Simulation summary

| Compound | Symmetry | Functional | Average electron effective mass [m0] |
|---|---|---|---|
| CsCu2NbTe4 | #33 | r2SCAN+rVV10 | 2.20 |